TaMnIr2 (I4/mmm) / DFT-r2SCAN / mean Bader charge (Ta) 1.62 e / mean Bader charge (Mn) 0.85 e / mean Bader charge (Ir) -1.23 e
CuLiP3O9 (P2_12_12_1) / r²SCAN+U / mean Bader charge (Li) 0.92 e / mean Bader charge (Cu) 1.37 e / mean Bader charge (P) 3.88 e / mean Bader charge (O) -1.55 e
Dy3SnC (Pm-3m) / DFT-r2SCAN / mean Bader charge (Dy) 1.45 e / mean Bader charge (Sn) -2.12 e / mean Bader charge (C) -2.22 e
CsAcC2O6 (C2/c) / DFT-r2SCAN / mean Bader charge (Cs) 0.90 e / mean Bader charge (Ac) 2.44 e / mean Bader charge (C) 2.35 e / mean Bader charge (O) -1.34 e
RuSbO4 (P2_1/c) / DFT-r2SCAN / mean Bader charge (Ru) 1.64 e / mean Bader charge (Sb) 3.02 e / mean Bader charge (O) -1.17 e
Ca3C3Se (Cmmm) / DFT-r2SCAN / mean Bader charge (Ca) 1.48 e / mean Bader charge (C) -0.97 e / mean Bader charge (Se) -1.53 e
NpIn3Br7 (Cm) / r²SCAN+U / mean Bader charge (In) 0.76 e / mean Bader charge (Np) 2.16 e / mean Bader charge (Br) -0.64 e
Zn2La3 (I4/mmm) / DFT-r2SCAN / mean Bader charge (La) 0.81 e / mean Bader charge (Zn) -1.22 e
Ag2PdLa3 (Cmmm) / DFT-r2SCAN / mean Bader charge (La) 1.32 e / mean Bader charge (Pd) -1.61 e / mean Bader charge (Ag) -1.17 e
MnAg2Cl6 (R-3) / r²SCAN+U+rVV10 / mean Bader charge (Ag) 0.67 e / mean Bader charge (Mn) 1.64 e / mean Bader charge (Cl) -0.50 e
BaCa2LaRh (P4/mmm) / DFT-r2SCAN / mean Bader charge (Ba) 0.58 e / mean Bader charge (Ca) 1.10 e / mean Bader charge (La) 0.51 e / mean Bader charge (Rh) -3.01 e
ZrHfY2P4 (P2/m) / DFT-r2SCAN / mean Bader charge (Y) 1.77 e / mean Bader charge (Hf) 1.89 e / mean Bader charge (Zr) 1.82 e / mean Bader charge (P) -1.81 e
UTl3Te4 (P2/c) / r²SCAN+rVV10 / mean Bader charge (Tl) 0.46 e / mean Bader charge (U) 1.71 e / mean Bader charge (Te) -0.77 e
Ir4PuB4 (P4_2/n) / DFT-r2SCAN / mean Bader charge (Pu) 1.62 e / mean Bader charge (Ir) -0.57 e / mean Bader charge (B) 0.17 e
Eu3GaP3 (Cmce) / r²SCAN+rVV10 / mean Bader charge (Eu) 1.38 e / mean Bader charge (Ga) 0.57 e / mean Bader charge (P) -1.57 e
Sr3SeO6 (P2_1/c) / DFT-r2SCAN / mean Bader charge (Sr) 1.61 e / mean Bader charge (Se) 2.90 e / mean Bader charge (O) -1.29 e